{"compound": "Zr5Sb4", "space_group": "P63/mcm", "method": "r²SCAN+rVV10", "density [g/cm^3]": 7.90, "E_coh [eV per atom]": 5.37, "N(E_F) [per eV per atom]": 0.689}
{"compound": "BeB2O4", "space_group": "Cc", "method": "hybrid DFT (HSE06)", "total magnetic moment per atom [μB per atom]": 0.00}
{"compound": "Rb4BaAs2", "space_group": "Pnma", "method": "r²SCAN+rVV10", "density [g/cm^3]": 3.46, "signed distance to the hull of all other phases (positive above) [meV/atom]": 37, "E_coh [eV per atom]": 2.30, "N(E_F) [per eV per atom]": 0.14}
{"compound": "BaCu2S2", "space_group": "I4/mmm", "method": "DFT (r2SCAN)", "calculated direct band gap [eV]": 0.74, "experimental value": "BaCu2S2 (α, Pnma): band gap 2.3 eV"}
{"compound": "LiMn4GaAs4", "space_group": "I-42m", "method": "DFT (r2SCAN)", "ΔE_f [eV per atom]": -0.43}
{"compound": "AgHSe", "space_group": "Ama2", "method": "DFT (r2SCAN)", "ΔE_f [eV per atom]": -0.06}
{"compound": "AlV2O4", "space_group": "I41/amd", "method": "a study of an altermagnet's splitting in HSE06 (with r²SCAN+U's k-mesh correction)", "mean AM spin splitting at the HSE06 level [eV]": 0.225}
{"compound": "Sc2PdHgSn2", "space_group": "R3m", "method": "hybrid DFT (HSE06)", "calculated VBM–CBM gap [eV]": 0.23}